Simulation summary

When the third transition state in the aqueous cleavage of the Si-O bond of Si(OH)3-OSi(NH2)3 (a cluster model of silicon oxynitride) by water (3 further explicit waters, in pure water, associative path; at this point: Si-O breaks) is calculated with B3LYP-D4/C-PCM, the Si–O distance to the leaving group is 2.218 Å and the imaginary-mode frequency ν_i (magnitude) is 165 cm⁻¹.
We ran HSE06 ΔSCF on r2SCAN+rVV10 geometries on an F atom (bonded to C; F-C 1.34 Å; one of 2 alike) of intact adsorbed hexafluorobutadiene on bare Ge(100), with buckled dimers (p(2×2)) (coverage 0.78 per nm²) (remark: not checked against measurements) and found that its shift in F 1s binding energy relative to F–C in gaseous C4F6 at 1.35 Å bond length is -1.82 eV.
We ran transition-state theory on RPBE with r2SCAN+rVV10's prefactor on an isolated Hf adatom at a close-packed step edge of W(110) (remark: the same calculation in r2SCAN+rVV10 missed its lab check on barriers) and found that its rate constant k(25 °C) per path for terrace hops is 4500 s⁻¹, its rate constant k(100 °C) per path for terrace hops is 230000 s⁻¹, its rate constant k(250 °C) per path for terrace hops is 2e+07 s⁻¹ and its rate constant k(400 °C) per path for terrace hops is 2.4e+08 s⁻¹.
We ran r2SCAN on Cl_S at the perfect screw dislocation in cubic ZnS (space group F-43m, #216) (Burgers vector 1/2⟨110⟩, line along ⟨110⟩, core structure: shuffle set, in the middle of a six-membered ring, one defect per 15.2 Å of line) and found that its Cl nearest-neighbour distance at the dislocation core (q = +1) is 2.42 Å, its Löwdin atomic charge of Cl at the dislocation core (defect charge state +1) is -0.62 e, its lowest-energy site to core center distance (q = +1) is 3.3 Å and its excess Voronoi volume of its most stable site in the clean dislocation core, for charge state +1 is -2.6 %.